First-principles data

compound, space group, case, theory, average surface stress (f_xx + f_yy)/2 (positive in tension) [N/m]
(11̄1)-oriented MoMgLa₂O₆ surface, P1̄, terminated by 2 O over O, r²SCAN+U, 0.4